First-principles data

rubidium thulium uranium oxide (Rb$_3$TmU$_3$O$_{12}$) (space group R$\bar{3}$m), temperature: 300 | r²SCAN | lattice thermal conductivity along the most conductive direction at room temperature (BTE, r2SCAN) 4.28 W m-1 K-1 | average LTC at room temperature excluding isotope scattering, from r2SCAN Boltzmann transport calculations 3.90 W m-1 K-1 | fractional four-phonon contribution to the inverse lifetime of heat-carrying phonons at room temperature from Boltzmann transport theory at the r2SCAN level 7 % | phonon mean free path at 50% cumulative lattice thermal conductivity at room temperature (BTE, r2SCAN) 18.7 nm
mercury(I) tungstate (Hg$_2$WO$_4$) (space group C2/c) | r²SCAN | ρ$_{calc}$ 7.35 g/cm³ | energy above the lowest-energy combination of other phases 92 meV atom⁻¹ | cohesion energy 4.30 eV/atom
Hf-Ti-Cu compound HfTiCu (space group I4mm), element: Cu | r2SCAN+rVV10 | electric field gradient V$_{zz}$ at the Cu site -4.26 10²¹ V/m² | Cu quadrupolar asymmetry parameter η$_Q$ 0.00 | C$_Q$(⁶³Cu) 22.68 MHz | ⁶³Cu nuclear quadrupole resonance frequency 11.34 MHz
tetragonal TlInSe2 (space group I4/mcm) | r2SCAN with spin-orbit coupling | E$_{inv}$ (r2SCAN, negative for inverted bands) 1.71 eV
vanadia (V$_2$O$_5$) (space group Fdd2) | r²SCAN | heat of formation -2.4 eV/atom [measured: V2O5 (Pmmn): formation enthalpy = -1561.5 kJ/mol]
Ti2ZnB2 (space group Cmmm) | r²SCAN | r2SCAN square-wire resistivity ρ (w = 8 nm, T = 300 K) 26.0 μΩ·cm
potassium niobium molybdenum oxide (KNbMoO$_6$) (space group Cm) | r²SCAN | ρ$_{calc}$ 3.86 g/cm³ | energy above the lowest-energy combination of other phases 43 meV atom⁻¹ | cohesion energy 5.79 eV/atom
Sc-Mg-Ni-In compound ScMgNiIn (space group F$\bar{4}$3m) | r²SCAN | magnetic moment per atom 0.0 μ_B/atom
B2 CdCa | GGA-PBE | average volume per atom 28 Å³/atom
Nb$_2$HTe$_4$ (space group R3m) | GGA-PBE | heat of formation -0.5 eV/atom
palladium tin telluride (PdSnTe) (space group Pca2$_1$) | r2SCAN+rVV10 | magnetic moment per atom 0.0 μ_B/atom
Mg$_3$CaSi$_4$P$_8$ (space group P$\bar{4}$) | r²SCAN | average volume per atom 21 Å³/atom